Cl-terminated α-cristobalite SiO2(101) (4.9 Cl/nm²), methoxo(methyl)bis(methylcyclopentadienyl)hafnium adsorbed, 1.63 nm² periodic slab model / HSE06-D3(BJ)//r2SCAN+rVV10 (remark: not checked against measurements) / energy change on adsorption of the intact molecule (negative if bound) -0.75 eV
amorphous Si3N4 with surface densities of 4.3 NH2 and 4.3 NH per nm², reaction N-H* + HfCl4 → N-HfCl3* + HCl at a full inhibitor layer of (3-aminopropyl)triethoxysilane (bound by APTES → SiC9H22NO3* + H*; 1.7 per nm²), 1.16 nm² periodic slab model / r2SCAN+rVV10 (remark: not checked against measurements; its edge-sharing tetrahedra may be unusually reactive; one patch of a glass that a learned potential made; the reference layer relaxed to a lower form; the slab has a lower form) / transition-state energy relative to the separated reactants -0.39 eV / activation barrier relative to the adsorbed state 1.46 eV / ΔE‡ shift of the TS level by the inhibitor (inhibited − uninhibited, best site on each) 0.90 eV
a-HfO2 (F coverage: 6.7 nm⁻²), reaction F* + HfCl4 → Cl* + HfFCl3, 1.19 nm² periodic slab model / r2SCAN+rVV10 (remark: one patch of a glass that a learned potential made; the saddle may be that of another motion; the slab has a lower form) / dTS(Hf–F) of the bond formed in the reaction 2.05 Å / dTS(Cl–Hf) of the bond formed in the reaction 2.37 Å / dTS(Hf–Cl) of the bond cleaved in the reaction 3.73 Å / lower limit on the imaginary-mode wavenumber at the TS 17 1/cm
4H-SiC(0001), with one H on each top Si atom, bis(ethylbenzene)molybdenum adsorbed, 0.98 nm² cell / transition-state theory on r2SCAN+rVV10 (remark: not checked against measurements; a structure isn't fully relaxed; crowded by its periodic images; on the hexagonally stacked one of this polytype's two terraces) / molecular desorption activation energy from the local Arrhenius slope at 250 °C 0.63 eV / log10 of the prefactor of molecular desorption in s⁻¹ at 250 °C 17.7 / log10 of the molecular desorption rate constant in s⁻¹ at 150 °C 10.1 / log10 of the molecular desorption rate constant in s⁻¹ at 250 °C 11.6 / log10 of the molecular desorption rate constant in s⁻¹ at 350 °C 12.6
H/Si0.5Ge0.5(100)-(2×1) (two H per dimer, one on each atom), reaction MoCl5 → MoCl4* + Cl* (opening one of the surface's Si-Ge bonds), cell footprint 1.22 nm², gas pressure set to 10 Pa / transition-state theory on HSE06-D3(BJ)//r2SCAN+rVV10 (remark: r2SCAN+rVV10 missed its lab check on sticking probabilities; a higher saddle may lie on the way; its electronic state is in doubt; one random arrangement of the alloy; other bonds change too; the product can fall back, so it assumes a further step that takes 1 s; with estimated vibrations) / log10 of the net rate per site in s⁻¹ at 150 °C, for this reaction in the absence of competing ones 2.9 / log10 of the net rate per site in s⁻¹ at 250 °C, for this reaction in the absence of competing ones 2.3 / log10 of the net rate per site in s⁻¹ at 350 °C, for this reaction in the absence of competing ones 1.2 / log10 of the net rate per site in s⁻¹ at 450 °C, for this reaction in the absence of competing ones -0.8
clean W(110) surface, SiH3(NSi2H6) adsorbed on a full inhibitor layer of aniline (bound by aniline → C6H6N* + ½ H2; 2.7 per nm²), less one molecule per cell,, cell footprint 1.48 nm², gas pressure set to 10 Pa / transition-state theory on rev-vdW-DF2//r2SCAN+rVV10 (remark: not checked against measurements; with estimated vibrations) / log10 of the equilibrium site occupancy (fraction of sites) by the intact molecule at 250 °C, neglecting reactions 0.0
OH-covered wurtzite CoO(0001) (5.7 bridging OH/nm²) as a model for the native oxide on Co, reaction Ru(tmm)(CO)3 → Ru(tmm)(CO)2* + CO (Ru(tmm)(CO)3 = tricarbonyl(trimethylenemethane)ruthenium) at a full inhibitor layer of butylphosphonic acid (bound by BuPO3H2 → PC4H10O3* + H*; 2.8 per nm²), cell footprint 1.40 nm², gas pressure set to 10 Pa / transition-state theory on rev-vdW-DF2//r2SCAN+rVV10 (remark: not checked against measurements; a product has no bond to the surface, and might desorb; this method nearly closes the oxide's gap; with estimated vibrations) / log10 of the net rate per site in s⁻¹ at 150 °C, for this reaction in the absence of competing ones -23.1 / log10 of the net rate per site in s⁻¹ at 250 °C, for this reaction in the absence of competing ones -18.8 / log10 of the net rate per site in s⁻¹ at 350 °C, for this reaction in the absence of competing ones -15.9
amorphous TiO2 with 4.1 OH per nm², carrying the product of O-H* + Ru(chd)(CO)3 → O-Ru(CO)3(chd·H)*, reaction Ru(CO)3(chd·H)* + H2 → RuH(CO)3* + chd·H2, cell footprint 1.46 nm², gas pressure set to 10 Pa / transition-state theory on HSE06-D3(BJ)//r2SCAN+rVV10 (remark: not checked against measurements; one patch of a glass that a learned potential made) / Ea(from adsorbed state, 250 °C) in the Arrhenius rate law 0.93 eV / log k (base 10, k in s⁻¹) for the surface reaction from the adsorbed state at 250 °C 3.2 / log10(k_rev/s⁻¹) at 250 °C 5.8 / Arrhenius activation energy for desorption of the gaseous product at 250 °C 0.74 eV / log10 of the first-order rate constant for desorption of the gaseous product in s⁻¹ at 250 °C 9.7 / decadic logarithm of the reaction probability per incident molecule at 250 °C -10.2
clean Ru(0001) surface, reaction Hf(NMe2)4 → C8H23HfN4* + H* (by C-H scission; Hf(NMe2)4 = tetrakis(dimethylamido)hafnium) at a full inhibitor layer of butylsilane (bound by SiH3(nBu) → SiC4H10* + H2; 6.3 per nm²), less one molecule per cell,, 1.57 nm² periodic slab model / optB88-vdW//r2SCAN+rVV10 (remark: not checked against measurements; a surface atom is drawn up, over an unknown barrier; from a constrained structure, not a true saddle; the reference layer relaxed to a lower form) / transition-state energy relative to the separated reactants 4.94 eV / activation barrier relative to the adsorbed state 5.77 eV / ΔE‡ shift of the TS level by the inhibitor (inhibited − uninhibited, best site on each) 7.66 eV
amorphous Ta2O5 with adsorbed O-Mo(PhEt)(PhEt·H)* (OH density 4.7 per nm²) from the addition of bis(ethylbenzene)molybdenum to O-H* with no gas-phase byproduct, reaction Mo(PhEt)(PhEt·H)* + H2 → MoH(PhEt)* + PhEt·H2, 1.27 nm² periodic slab model / r2SCAN+rVV10 (remark: one patch of a glass that a learned potential made; the precursor's own reaction is doubtful; the reference surface isn't in its lowest form; the slab has a lower form; the surface rearranged as it relaxed) / bond distance of the new Mo-H bond in the final state 1.75 Å
hydroxylated rutile SnO2(110) (4.7 terminal and 4.7 bridging OH per nm²), (cyclopentadienyl)tris(dimethylamido)hafnium adsorbed, 1.29 nm² periodic slab model / HSE06-D3(BJ)//r2SCAN+rVV10 (remark: not checked against measurements; an electron probably moves on adsorption; sensitive to the slab's thickness) / energy change on adsorption of the intact molecule (negative if bound) -1.01 eV
OH-terminated wurtzite ZnO(0001) with a bridging hydroxyl density of 5.6 nm⁻², MoO2Cl2 adsorbed on a full inhibitor layer of (dimethylamino)trimethylsilane (bound by SiMe3(NMe2) + H* → SiC3H9* + C2H7N; 2.8 per nm²), 1.44 nm² periodic slab model / optB88-vdW//r2SCAN+rVV10 (remark: not checked against measurements; the polar slab has an unscreened field) / energy change on adsorption of the intact molecule (negative if bound) -0.36 eV
Si(100)-(2×1), with one H on each dimer atom, carrying the product of Mo(MeCp)(CO)2(NO) → Mo(MeCp)(CO)(NO)* + CO, reaction MoH(MeCp)(CO)(NO)* + H2 → MoH2(CO)(NO)* + MeCpH, cell footprint 1.18 nm², gas pressure set to 10 Pa / transition-state theory on r2SCAN+rVV10 (remark: not checked against measurements; other bonds change too) / Arrhenius activation energy for desorption of the gaseous product at 250 °C 1.74 eV / base-10 logarithm of the Arrhenius A factor for release of the gaseous product from the surface, in s⁻¹, at 250 °C 18.1 / log10 of the first-order rate constant for desorption of the gaseous product in s⁻¹ at 250 °C 1.4
clean Cu(100) surface, reaction Ru(tmm)(CO)3 → C7H5O3Ru* + H* (by C-H scission; Ru(tmm)(CO)3 = tricarbonyl(trimethylenemethane)ruthenium), cell footprint 1.01 nm², gas pressure set to 10 Pa / transition-state theory on optB88-vdW//r2SCAN+rVV10 (remark: r2SCAN+rVV10 missed its lab check on sticking probabilities; the adsorbed molecule has a nearly broken bond) / Ea(from adsorbed state, 250 °C) in the Arrhenius rate law 1.66 eV / log k (base 10, k in s⁻¹) for the surface reaction from the adsorbed state at 250 °C -3.3
amorphous Al2O3 with 7.2 OH/nm², reaction O-[C3H9Si]* + WOCl4 → O-WOCl3* + [C3H9Si]Cl at a full inhibitor layer of (dimethylamino)trimethylsilane (bound by SiMe3(NMe2) + H* → SiC3H9* + C2H7N; 2.7 per nm²), less one molecule per cell,, 1.11 nm² periodic slab model / r2SCAN+rVV10 (remark: one patch of a glass that a learned potential made; the slab has a lower form) / atoms-in-molecules (AIM) charge of the reacting O atom at the transition state -1.40 e / atoms-in-molecules (AIM) charge of the reacting Si atom at the transition state 2.90 e / atoms-in-molecules (AIM) charge of the reacting W atom at the transition state 2.75 e / atoms-in-molecules (AIM) charge of the reacting Cl atom at the transition state -0.65 e
clean TiN (100) facet, reaction Mo(CO)6 → Mo(CO)5* + CO* at a full inhibitor layer of 1,3-dimethylimidazol-2-ylidene (bound by IMe → C5H7N2* + ½ H2; 3.4 per nm²), cell footprint 1.78 nm², gas pressure set to 10 Pa / transition-state theory on optB88-vdW//r2SCAN+rVV10 (remark: not checked against measurements; an unconfirmed saddle; its electronic state is in doubt; the adsorbed precursor is ionized, so this holds only at about one per cell; with estimated vibrations) / Ea(from adsorbed state, 250 °C) in the Arrhenius rate law 0.54 eV / log k (base 10, k in s⁻¹) for the surface reaction from the adsorbed state at 250 °C 5.4 / log10 of the one-way (forward) rate per site in s⁻¹ at 250 °C, with no reverse reaction 1.8
a-MoO3 surface (4.1 OH nm⁻²) representing the native oxide of molybdenum, reaction O-H* + Ru(EtCp)2 → O-Ru(EtCp)* + EtCpH (Ru(EtCp)2 = bis(ethylcyclopentadienyl)ruthenium) at a full inhibitor layer of acetic acid (bound by AcOH + OH* → C2H3O2* + H2O; 4.1 per nm²), less one molecule per cell,, 1.46 nm² periodic slab model / HSE06-D3(BJ)//r2SCAN+rVV10 (remark: not checked against measurements; a structure isn't fully relaxed; one patch of a glass that a learned potential made; the reference layer relaxed to a lower form) / energy change of reaction from isolated reactants to adsorbed products -0.10 eV / net reaction energy with reactants and products at infinite separation 1.40 eV
bare Ir(111), MoO2Cl2 adsorbed on a full inhibitor layer of aniline (bound by aniline → aniline*; 1.3 per nm²), 1.59 nm² cell / optB88-vdW//r2SCAN+rVV10 (remark: not checked against measurements) / energy change on adsorption of the intact molecule (negative if bound) -2.33 eV
clean Pt(111) surface, reaction MoCl5 → MoCl4* + Cl* at a full inhibitor layer of pyridine (bound by pyridine → C5H4N* + ½ H2; 4.2 per nm²), 1.67 nm² periodic slab model / rev-vdW-DF2//r2SCAN+rVV10 (remark: not checked against measurements; the adsorbed precursor is ionized, so this holds only at about one per cell) / activation barrier relative to the adsorbed state 1.26 eV
disordered RuO2 layer on Ru(0001), with 3.8 OH per nm² (a model of ruthenium's native oxide), carrying the product of O-H* + MoO2Br2 → O-MoO2Br* + HBr, reaction MoO2Br* + H2 → MoHO2* + HBr, 1.57 nm² periodic slab model / RPBE//r2SCAN+rVV10 (remark: not checked against measurements; its electronic state is in doubt; one patch of a glass that a learned potential made) / activation barrier relative to the adsorbed state 1.29 eV / transition-state energy relative to the separated reactants 1.30 eV / energy change of reaction from isolated reactants to adsorbed products 1.11 eV / net reaction energy with reactants and products at infinite separation 1.08 eV / desorption energy of the gaseous by-product -0.03 eV
clean Co(0001) surface, reaction C5H7O2* + H2O → Hacac + OH* at a full inhibitor layer of acetylacetone (enol) (bound by Hacac → C5H7O2* + ½ H2; 2.7 per nm²), 1.47 nm² periodic slab model / RPBE//r2SCAN+rVV10 (remark: r2SCAN+rVV10 missed its lab check on layers' densities and losses) / energy change of reaction from isolated reactants to adsorbed products 1.08 eV / net reaction energy with reactants and products at infinite separation -1.05 eV / desorption energy of the gaseous by-product -2.13 eV